DFT results

crystal	functional	shortest C-Pt distance (adsorbate C, surface Pt) [angstrom]	F–C bond length in the adsorbate [angstrom]
Pt(111) with adsorbed CF$_{3}$	rev-vdW-DF2	2.03	1.36